DFT results

According to DFT-r2SCAN, AgPt5Sc4 (P4/mmm) has an unscreened free-carrier plasma energy ħω_p of 5.38 eV, a lowest bare plasma energy over all polarisations of 3.41 eV, a position of the lowest plasmon resonance of 11.64 eV, a plasmonic quality factor −ε1/ε2 at 633 nm of 0.15, a solar-weighted absorptance of an optically thick sample of 42 % and a visible transmittance T_vis at a film thickness of 10 nm of 37 %.
According to DFT-r2SCAN, LiPmSe2 (R-3m) has a cell volume per atom of 24.6 Å3/atom.